Calculated properties

r2SCAN meta-GGA predicts that Cs2RbKClF3 (Pm) has a mean electron effective mass of 0.46 m_e.
DFT (PBEsol) gives ScSbF6 (C2/m) (remark: doubtful) a mean electron effective mass of 1.10 m_e.
HISS predicts that Cd2Mg2KSb3 (R-3m) (remark: doubtful) has a mean electron effective mass of 0.29 m_e.
DFT (PBEsol) gives Al4HgSb4S (R3m) (remark: doubtful: the gap is so narrow that the bands may be inverted) a mean electron effective mass of 0.08 m_e.
DFT-LDA predicts that Sn2LiNaI6 (R3) has a mean electron effective mass of 0.51 m_e.
SCAN gives Al2BaGe2O8 (P-3) a mean electron effective mass of 0.45 m_e.
HSE06 hybrid DFT gives LiAg2AsTeSe3 (P1) a mean electron effective mass of 0.18 m_e.
PBEsol+D3 gives BiMgAsO4 (Cm) a mean electron effective mass of 0.55 m_e.
r2SCAN meta-GGA predicts that Pb3Sn2Se2Te3 (Imm2) has a mean electron effective mass of 0.13 m_e.
r2SCAN meta-GGA gives Ba8SiGe3O16 (Pm) a mean electron effective mass of 0.44 m_e.
DFT (PBEsol) predicts that Zn2CdBe2Te5 (R3m) has a mean electron effective mass of 0.12 m_e.
DFT-LDA gives TaSbO5 (P4/nmm) a mean electron effective mass of 0.42 m_e.
HSE06 hybrid DFT gives Al2Ga2P3N (P3m1) (remark: doubtful: the gap is so narrow that the bands may be inverted) a mean electron effective mass of 0.12 m_e.
r2SCAN meta-GGA gives Sc2S2O6ClF (Pm) (remark: doubtful) a mean electron effective mass of 1.99 m_e.
OFR2 gives Ca2GeSe3 (P-3m1) a mean electron effective mass of 0.27 m_e.
PBEsol+D3 gives AlZnPO (Pca21) a mean electron effective mass of 0.21 m_e.
LDA (VWN) predicts that Sr4H5F3 (P-43m) has a mean electron effective mass of 1.09 m_e.
HSE06 hybrid DFT gives CoVSi (F-43m) a mean electron effective mass of 0.39 m_e.
DFT-LDA gives CdMg2C3N6 (C2/m) a mean electron effective mass of 1.07 m_e.
DFT (PBEsol) gives Cs3SO4H (P-43m) a mean electron effective mass of 0.52 m_e.
r2SCAN meta-GGA predicts that ScInCu2Se3S (P1) has a mean electron effective mass of 0.31 m_e.
r2SCAN meta-GGA gives Zn4MgTe5 (I-4m2) a mean electron effective mass of 0.13 m_e.
r²SCAN+D3(BJ) predicts that NbTaAs2O10 (Amm2) (remark: doubtful) has a mean electron effective mass of 1.95 m_e.
DFT (PBEsol) gives MgCaS2 (P4/mmm) a mean electron effective mass of 0.33 m_e.